{"formula": "Mg2ZnSi2GeP6", "sg": "Cm, monoclinic", "xc": "PBE+D3(BJ)", "remark": "doubtful: it includes the strain energy of another functional's geometry", "energy of mixing ΔE_mix (reference states: Mg3Si2GeP6 and Zn3Si2GeP6, both in space group P31m) [meV atom⁻¹]": 5.982}